compound  symmetry  case  method  result
Ag₉Ni₄Gd₁₁  Cmmm, No. 65  -  PBE+U  a 14.20 angstrom; unit-cell parameter b 21.39 angstrom; unit cell dimension c 3.617 angstrom
Na4AuTl3  P-4m2  -  PET-OMAD-S (machine-learned potential)  enthalpy of formation -0.15 eV atom⁻¹
ordered Ge₁.₅Si₁.₅N₄  P6̄, No. 174  uniaxially strained by +2% along [0001]  GGA-PBEsol  hole conductivity effective mass (directional harmonic mean) 1.224 mₑ; uniaxial stress (tension positive) 8.174 GPa
SnCuAg₂  P2₁/m, No. 11  uniaxially strained by -0.5% along [001]  GGA-PBEsol  density of states within about 0.2 eV of the Fermi energy 0.249 states/eV per atom; total energy per atom referenced to zero strain 0.061 meV/atom; uniaxial stress (tension positive) -0.143 GPa